Computed values

formula, symmetry, functional, remark, top zone-centre optical mode [1/cm]
Ti3CuAl2, P4/mmm, EAM (force field), without LO-TO splitting, 287
Sr3Ca2Bi2O2, P-4m2, HSE06 hybrid DFT, without LO-TO splitting, 406
TiTa2Mn3, P4/mmm, r2SCAN meta-GGA, without LO-TO splitting, 311
Ta5Sn, Cmmm, MACE-MPA-0 (machine-learned potential), without LO-TO splitting, 181